Computed values

Crystal; Space group; Functional; Result
La7 Rh3; P6_3mc; r2SCAN meta-GGA; "bare intraband plasma frequency ħω_p 1.95 eV; smallest principal Drude plasma energy ħω_p 1.83 eV; lowest plasmon frequency 10.34 eV; Q_LSP (−ε′/ε″) at 633 nm 0.34; total solar absorptance of an opaque surface 38 %; visible light transmittance of a 10 nm film 25 %"
Ir2 Zr5; C2/c; r2SCAN meta-GGA; D(E_F) 0.68 per eV per atom